orthorhombic Hf3TiN2 (Amm2) was studied in DFT-r2SCAN, where its atomic volume equals 15 Å3/atom.

Within r²SCANh, monoclinic cadmium pyrovanadate (Cd2V2O7) (C2/m) is found to have a high-frequency dielectric constant of 4.02, a min ω_opt(Γ) of 84 cm^-1 and a highest Γ-point phonon frequency including LO–TO splitting of 1015 cm^-1.

Within a fit to the RPA's screening (on r²SCAN's bands), tetragonal Ag2GaBSe4 (I-4) is found to have a screening wavenumber of 1.25 Å⁻¹.

Within r²SCANh, monoclinic Ti3GeO8 (P2/m) is found to have a heat of formation of -3.0 eV atom⁻¹.

tetragonal MnSn2O6 (P42/mnm) was studied in r²SCAN+U, where its compression modulus equals 216 GPa.

The (331) face of L21 Co2TiAl was studied in DFT-r2SCAN, where its E_surf equals 2.8 J m-2.

Within DFT-r2SCAN, monoclinic Na5Pb (C2/m) is found to have an atomic volume of 31 Å3/atom.

monoclinic In4Sb2S9 (P21/m) was studied in DFT-r2SCAN, where its compression modulus equals 24 GPa.

Within the Bethe-Salpeter equation for an X-ray absorption spectrum (on r²SCAN's bands), tetragonal Ba2ZnN2 (I4/mmm) is found to have a σ_abs at the first N K-edge XAS peak (BSE) of 1.77 Mb.

Within DFT-HSE06, tetragonal CuHg2InS4 (I-42m) (temperature: 300) is found to have a lattice part of the thermal conductivity parallel to c at 300 K (Boltzmann transport theory, HSE06 hybrid DFT) of 1.55 W/m-K.

cubic Ta3W5 (Im-3m) was studied in DFT-r2SCAN, where its theoretical density equals 18.36 g/cm^3, its energy above the lowest-energy combination of other phases equals 17 meV/atom, its cohesive energy E_c equals 8.06 eV atom⁻¹ and its DOS at E_F equals 0.45 per eV per atom.

SrMg3GeN4 (I41/a) was studied in DFT-r2SCAN, where its aa component of the lattice thermal conductivity tensor at 300 K (BTE with r2SCAN force constants) equals 3.45 W/m-K, its lattice thermal cond. κ_latt ∥ b (T = 300 K, r2SCAN, Boltzmann eq.) equals 3.45 W/m-K, its κ_L,c(300 K) from DFT (r2SCAN) + phonon BTE equals 3.78 W/m-K, its Λ_50 at 300 K (phonon BTE, r2SCAN) equals 75.6 nm, its directionally averaged lattice thermal conductivity κ_l at 300 K for a monoisotopic composition (Peierls–Boltzmann equation, r2SCAN) equals 3.59 W/m-K and its 4ph scattering rate Γ_4ph normalised by the total rate for heat-carrying modes at 300 K (BTE with r2SCAN force constants) equals 7.0 %.

Within an independent-particle absorption spectrum (r²SCAN, shifted to HSE06's gap), ilmenite-type zinc metagermanate is found to have a calculated absorption onset offset E_onset − E_g of 0.35 eV, a birefringence Δn at 589 nm of 0.020 and a RI at 589 nm of 1.94.

triclinic Cs2PSe5 (P-1) was studied in HSE06 with spin-orbit coupling where it matters, averaged at 300 K, where its average effective mass of holes with the HSE06 hybrid functional equals 2.48 m_e.

LiMn3O6 (C2/m) was studied in Meep, on r²SCAN with the gap of HSE06, where its wire grid polarizer contrast ratio at 248 nm equals 24.2 dB and its TM transmittance of the wire-grid polarizer at 248 nm equals 43 %.

zincblende zinc polonide was studied in r²SCAN+rVV10, where its theoretical density equals 7.33 g/cm^3, its energy above the lowest-energy combination of other phases equals -260 meV/atom and its cohesive energy E_c equals 2.34 eV atom⁻¹. In experiments on ZnPo (F-43m), the density is 7.2 g/cm³ (sphalerite).

monoclinic GaSb3O6 (Cc) was studied in r²SCANh, where its low-frequency dielectric constant equals 16.

PrLuO3 perovskite was studied in r²SCAN+rVV10, where its atomic volume equals 14 Å3/atom.

Within r²SCAN, with independent particles, Dy3Mg8 (R-3m) is found to have an imaginary refractive index k of the film at 193 nm of 1.77 and a Re(ñ) of the film at 193 nm of 0.47.

Within AMSET (r²SCAN's bands fitted to HSE06's, with spin-orbit coupling), orthorhombic Sc2SeS2 (Fddd) (temperature: 300, bands: hse06, carriers: holes, doping: 19) is found to have a thermoelectric power from AMSET for 10¹⁹ holes/cm³ at 300 K of 190 uV/K, a maximum p-type power factor at 300 K from AMSET of 6.2 μW/(cm K²), a doping-optimised p-type AMSET power factor along the most favourable axis at 300 K of 10.2 μW/(cm K²), a best-to-worst-axis S²σ ratio at 300 K from AMSET, at the hole concentration that maximises the best-axis S²σ of 3.3 and a peak p-type ZT at 300 K with an assumed lattice thermal conductivity of 0.14.

Within the RPA on the rivals' mixture (on r²SCAN's orbitals), trigonal CsPbLaF6 (P3) is found to have a ΔE_RPA relative to the competing phase mixture of 19 meV/atom.

Sr2CaUO6 (P21/c) was studied in DD-r²SCANH with spin-orbit coupling, where its calculated band gap equals 5.0 eV.

orthorhombic ZrTa2C3 (Immm) was studied in r²SCAN with the coupling to phonons, where its γ (r2SCAN) equals 6.69 mJ/(mol K²).

filled β-Mn-type Mo3Pt2N was studied in DFT-r2SCAN, where its heat of formation equals -0.4 eV atom⁻¹.

Within DFT-HSE06, orthorhombic Ca4Ti3O10 (Pbca) is found to have a calculated band gap of 4.1 eV.

Within r²SCAN, with independent particles, CuSn2As3 (Cc) is found to have an imaginary refractive index k of the film at 248 nm of 2.83 and a Re(ñ) of the film at 248 nm of 2.01.

β-cadmium oxalate was studied in DFT-r2SCAN, where its rigidity modulus equals 27 GPa and its Young's modulus of elasticity equals 70 GPa.

Within DFT-r2SCAN, Hf2PdH2 (I4/mmm) is found to have a theoretical density of 12.40 g/cm^3, an energy above the lowest-energy combination of other phases of 51 meV/atom, a cohesive energy E_c of 4.85 eV atom⁻¹ and a DOS at E_F of 0.71 per eV per atom.

The (0001) face of trigonal SrMg5Bi4 (P-3m1) was studied in r²SCAN+rVV10, where its E_surf equals 0.4 J m-2.

Within DFT-r2SCAN, the (011) face of orthorhombic Y4MgAg3 (Pmmm) is found to have an E_surf of 1.2 J m-2.

orthorhombic manganese gallate (MnGa2O4) (Imma) was studied in r²SCAN+U, where its heat of formation equals -2.1 eV atom⁻¹.

Within DFT-r2SCAN, the (110) face of orthorhombic Mg3HgO4 (Pmn21) is found to have an E_surf of 1.2 J m-2.